DFT results

r2SCAN ΔSCF on HSE06 geometries run on amorphous HfO2 on an amorphous In3GaZn2O8 substrate, O atom (bonded to 1 Zn at 1.96 Å and 3 In at 2.12 to 2.37 Å; 6.4 Å into the amorphous In3GaZn2O8 from the interface) in a stack (remark: atoms' shifts narrowly missed their lab check; one small model of the interface) finished: ΔEB(O 1s) referenced to the average line position inside the a-In3GaZn2O8 layer = -0.06 eV
PBEsol ΔSCF on r2SCAN+rVV10 geometries run on amorphous SiO2 bearing 4.1 fluorine atoms per square nanometer, O atom (in C4H12HfO4; bonded to C and Hf; one of 3 alike) of reacted Hf(OMe)4 (split into C3H9HfO3 (on O) and CH3O (on Si)), coverage 0.69 per nm² (remark: not checked against measurements; one small patch, and a learned potential made the glass; the surface is metastable, as it has a lower form; other products may be lower) finished: EB(O 1s) − EB(O 1s of O bonded to C and Hf in Hf(OMe)4 gas) = -0.06 eV
HSE06 ΔSCF on r2SCAN geometries run on amorphous In-Ga-Zn oxide (In:Ga:Zn = 4:2:3), O atom (of a hydroxyl; neighbours Zn at 1.98 Å (which has 5 O), In at 2.23 Å (5 O), In at 2.38 Å (6 O); H at 0.973 Å; 0.97 Å from the defect) at interstitial H (charge -1; as a hydroxyl; nearest metals Zn at 2.4 Å, In at 2.6 Å, In at 2.6 Å, In at 3.0 Å and In at 3.0 Å) (remark: a learned potential made the glass; it may ionize in a larger cell; metals trap two of the electrons, and in HSE06 such forms are almost never as stable as charge +1; includes a lasting rearrangement of the glass; without the cell's charged background, about 0.2 eV higher per unit of positive charge) finished: O 1s chemical shift in binding energy, referenced to the average of all O sites in the defect-free film = 1.24 eV
HSE06 ΔSCF on r2SCAN geometries run on amorphous InGaZnO4 of low density (5.24 g/cm³), O atom (neighbours Zn at 2.06 Å (which has 3 O), In at 2.13 Å (5 O), In at 2.15 Å (6 O), In at 2.19 Å (5 O); 3.25 Å from the defect) at interstitial H (charge -1; as H on metal; nearest metals Zn at 1.6 Å, Zn at 1.7 Å, In at 3.3 Å, Zn at 3.4 Å and Zn at 3.4 Å) (remark: not checked against measurements; a learned potential made the glass; usually not the lowest form at this charge; without the cell's charged background, about 0.2 eV higher per unit of positive charge) finished: O 1s chemical shift in binding energy, referenced to the average of all O sites in the defect-free film = -0.47 eV
PBEsol ΔSCF on r2SCAN geometries run on alpha-tin(II) oxide, missing Sn atom (VSn), charge -2, atom: O with 3 Sn at 2.09 to 2.12 Å, 2.5 Å from the defect (remark: such values missed their lab check) finished: binding-energy shift of the O 1s photoemission peak from its position in the defect-free material = -0.79 eV
HSE06 ΔSCF on r2SCAN geometries run on amorphous Ga2O3, O atom (of a hydroxyl; neighbours Ga at 1.96 Å (which has 5 O), Ga at 2.12 Å (4 O); H at 0.967 Å; 0.97 Å from the defect) at interstitial H (charge -1; as a hydroxyl; nearest metals Ga at 2.4 Å, Ga at 2.7 Å, Ga at 3.6 Å, Ga at 3.7 Å and Ga at 3.7 Å) (remark: a learned potential made the glass; metals trap two of the electrons, and in HSE06 such forms are almost never as stable as charge +1; without the cell's charged background, about 0.2 eV higher per unit of positive charge) finished: O 1s chemical shift in binding energy, referenced to the average of all O sites in the defect-free film = 0.07 eV
HSE06 ΔSCF run on amorphous ZrO2 on amorphous Al2O3, O atom (bonded to 3 Al at 1.75 to 1.93 Å; 1.2 Å from the defect's centre; 3.2 Å into the amorphous Al2O3 from the interface) at an O vacancy (charge +2; 3.1 Å into the amorphous Al2O3 from the interface) in a stack (remark: atoms' shifts narrowly missed their lab check; one small model of the interface; includes a wider rearrangement of the stack; atoms move off their sites; the defect has rebonded away from its first site) finished: change in the same atom's O 1s binding energy on introducing the defect = 1.24 eV
HSE06 ΔSCF run on Si(110) with an overlayer of SiO2, O atom (bonded to 1 H at 0.99 Å and 2 Si at 1.74 to 1.75 Å; bonded to the added H; 3.5 Å into the amorphous SiO2 from the interface) at interstitial H (charge +1; 4.3 Å into the amorphous SiO2 from the interface) in a stack (remark: atoms' shifts narrowly missed their lab check; one small model of the interface) finished: change in the same atom's O 1s binding energy on introducing the defect = 3.91 eV
PBEsol ΔSCF on r2SCAN+rVV10 geometries run on clean Rh(111), O atom (bonded to O, and to Rh of the surface) of intact adsorbed O2, coverage 1.01 per nm² (remark: not checked against measurements) finished: XPS chemical shift of O 1s vs. O bonded to 2 H in H2O(g) (adsorbate-free surface work function added) = -3.91 eV
HSE06 ΔSCF on r2SCAN geometries run on a-In–Ga–Zn–O with cation ratio In:Ga:Zn = 3:1:2, O atom (neighbours Ga at 1.85 Å (which has 4 O), Zn at 2.06 Å (4 O), In at 2.08 Å (5 O)), defect-free, quenched sample 6 (remark: not checked against measurements; a learned potential made the glass) finished: O 1s chemical shift in binding energy, referenced to the average of all O sites in the defect-free film = 0.33 eV
r2SCAN ΔSCF run on non-crystalline In-Zn oxide of metal composition In:Zn = 1:1, O atom (neighbours In at 2.09 Å (which has 6 O), In at 2.14 Å (6 O), In at 2.23 Å (5 O); 2.82 Å from the defect) at interstitial H (charge -1; as H on metal; nearest metals Zn at 1.7 Å, In at 1.9 Å, Zn at 2.5 Å, Zn at 3.2 Å and In at 3.3 Å) (remark: not checked against measurements; a learned potential made the glass; usually not the lowest form at this charge; without the cell's charged background, about 0.2 eV higher per unit of positive charge) finished: O 1s chemical shift in binding energy, referenced to the average of all O sites in the defect-free film = -0.80 eV
HSE06 ΔSCF run on Al2O3-on-GaN heterostructure with (0001) substrate orientation, O atom (bonded to 2 Al at 1.71 to 1.73 Å with an angle of 140°; 1.5 Å into the amorphous Al2O3 from the interface at the N face (000-1) of GaN) in a stack (remark: atoms' shifts narrowly missed their lab check; one small model of the interface; the glass has partly ordered) finished: ΔEB(O 1s) referenced to the average line position inside the a-Al2O3 layer = -1.50 eV
HSE06 ΔSCF run on HfO2 on indium-terminated (001) InAs, O atom (bonded to 2 Hf at 2.05 to 2.11 Å and 1 In at 2.16 Å; 0.7 Å into the amorphous HfO2 from the interface) in a stack (remark: atoms' shifts narrowly missed their lab check; one small model of the interface) finished: ΔEB(O 1s) referenced to the average line position inside the a-HfO2 layer = -0.49 eV
HSE06 ΔSCF on r2SCAN+rVV10 geometries run on amorphous Al2O3 with 7.2 OH per nm², O atom (in C2F3O2; bonded to C, and to Al of the surface) of reacted CF3COOH (split into C2F3O2 (on Al) and H (on O)), coverage 0.90 per nm² (remark: not checked against measurements; one small patch, and a learned potential made the glass; the surface is metastable, as it has a lower form; other products may be lower) finished: ΔEB(O 1s) relative to C-bonded O in CF3COOH gas = -1.60 eV
PBEsol ΔSCF on r2SCAN+rVV10 geometries run on clean (001)-oriented monoclinic HfO2 surface, O atom (in O2; bonded to O, and to 2 Hf of the surface; O-O 1.40 Å, O-surface Hf 2.19 to 2.30 Å) of reacted O3 (split into O2 (on Hf) and O (on Hf and O)), coverage 0.95 per nm² (remark: not checked against measurements; the surface is metastable, as it has a lower form; other products may be lower; less sure, as electrons probably drifted into a level that the hole pulls down) finished: O 1s BE shift (reference: O attached to O in O3 vapor) = -3.31 eV
HSE06 ΔSCF run on amorphous Al2O3 on an amorphous InGaZn4O7 substrate, O atom (bonded to 3 Al at 1.79 to 1.87 Å; 2.1 Å from the defect's centre; 2.0 Å into the amorphous Al2O3 from the interface) at an O vacancy with added 2 H (charge +2; 1.2 Å into the amorphous Al2O3 from the interface) in a stack (remark: atoms' shifts narrowly missed their lab check; one small model of the interface; includes a wider rearrangement of the stack) finished: change in the same atom's O 1s binding energy on introducing the defect = 1.50 eV
HSE06 ΔSCF run on amorphous HfO2 on amorphous InGa3Zn2O8, O atom (bonded to 1 Ga at 1.85 Å, 1 Zn at 1.85 Å and 1 In at 2.08 Å; 6.3 Å into the amorphous InGa3Zn2O8 from the interface) in a stack (remark: atoms' shifts narrowly missed their lab check; one small model of the interface) finished: ΔEB(O 1s) referenced to the average line position inside the a-InGa3Zn2O8 layer = 0.06 eV
LAK ΔSCF on r2SCAN geometries run on amorphous In-Ga-Zn oxide (In:Ga:Zn = 5:1:6), O atom (neighbours Ga at 1.85 Å (which has 4 O), Zn at 2.03 Å (4 O), In at 2.12 Å (5 O); 3.22 Å from the defect) at an O vacancy (charge 0; the missing O was bonded to 3 In; nearest metals In at 1.3 Å, In at 2.2 Å, In at 3.0 Å, Zn at 3.3 Å and In at 3.3 Å) (remark: not checked against measurements; a learned potential made the glass; includes a lasting rearrangement of the glass) finished: O 1s chemical shift in binding energy, referenced to the average of all O sites in the defect-free film = -0.05 eV
PBEsol ΔSCF on r2SCAN geometries run on metal-insulator-metal stack of monoclinic (010) HfO2 with (001) TiN electrodes and an additional oxygen dose of 7.5 × 10¹⁴ atoms/cm², O atom (bonded to 4 Hf at 2.06 to 2.38 Å; 4.5 Å into the monoclinic HfO2(010) from the electrode's outer plane) in a stack (remark: atoms' shifts narrowly missed their lab check; one small model of the interface; the shift's zero is unsure by a few tenths of an eV) finished: core-level shift (CLS) of O 1s from its mean binding energy in (010)-oriented monoclinic HfO2 between 3 and 5.5 Å from the metal = 0.24 eV, O 1s binding energy shift due to initial-state effects, relative to the line averaged over the region of monoclinic HfO2(010) lying 3 to 5.5 Å from the metal = 0.21 eV, screening part of the O 1s CLS vs. the mean line in m-HfO2(010) at 3–5.5 Å from the metal = 0.03 eV
LAK ΔSCF on r2SCAN geometries run on monoclinic HfO2(010) between W(110) electrodes with 5.6 more O per nm², O atom (bonded to 1 Al at 1.87 Å, 2 Hf at 2.06 to 2.15 Å and 1 W at 2.59 Å; bonded to the added Al; 1.7 Å into the monoclinic HfO2(010) from the electrode's outer plane) at Al on W's site (in the electrode's outer plane) in a stack (remark: atoms' shifts narrowly missed their lab check; one small model of the interface; the shift's zero is unsure by a few tenths of an eV) finished: ΔEB(O 1s) with respect to the mean EB 3 to 5.5 Å from the metal in monoclinic HfO2(010) without the defect = -0.30 eV
r2SCAN ΔSCF run on amorphous SiO2 between Ru(0001) electrodes with 1.1 more O per nm², O atom (bonded to 2 Si at 1.62 to 1.67 Å with an angle of 127°; 2.6 Å from the defect's centre; 4.1 Å into the amorphous SiO2 from the electrode's outer plane) at an O vacancy (3.8 Å into the amorphous SiO2 from the electrode's outer plane) in a stack (remark: atoms' shifts narrowly missed their lab check; one small model of the interface) finished: change in the same atom's O 1s binding energy on introducing the defect = -0.43 eV
r2SCAN ΔSCF run on amorphous In-Ga oxide (In:Ga = 2:1), O atom (neighbours Ga at 2.00 Å (which has 5 O), In at 2.08 Å (6 O), Ga at 2.14 Å (6 O), In at 2.19 Å (6 O)), defect-free, quenched sample 2 (remark: not checked against measurements; a learned potential made the glass) finished: O 1s chemical shift in binding energy, referenced to the average of all O sites in the defect-free film = 0.30 eV
r2SCAN ΔSCF on r2SCAN+rVV10 geometries run on bare, unpassivated (100) TiN, O atom (bonded to C, and to Ti of the surface) of intact adsorbed MeCHO, coverage 0.86 per nm² (remark: not checked against measurements) finished: core-level O 1s binding-energy shift (relative to O bonded to C in gaseous MeCHO, after adding the adsorbate-free surface's work function) = -5.23 eV, initial-state part of the O 1s shift (relative to O bonded to C in gaseous MeCHO, after adding the adsorbate-free surface's work function) = -1.34 eV, final-state (screening) part of the O 1s shift (relative to O bonded to C in gaseous MeCHO, after adding the adsorbate-free surface's work function) = -3.89 eV
LAK ΔSCF on r2SCAN geometries run on amorphous In-Ga-Zn oxide (In:Ga:Zn = 2:1:1), O atom (neighbours Ga at 1.86 Å (which has 4 O), Ga at 1.94 Å (5 O), Ga at 2.13 Å (5 O), Zn at 2.17 Å (5 O); 3.79 Å from the defect) at an O vacancy holding one H (charge +1; as H on metal; the missing O was bonded to 1 In, 1 Ga and 2 Zn; nearest metals In at 1.9 Å, Zn at 2.0 Å, Zn at 2.1 Å, Ga at 2.2 Å and Ga at 3.6 Å) (remark: not checked against measurements; a learned potential made the glass; without the cell's charged background, about 0.2 eV higher per unit of positive charge) finished: O 1s chemical shift in binding energy, referenced to the average of all O sites in the defect-free film = 0.32 eV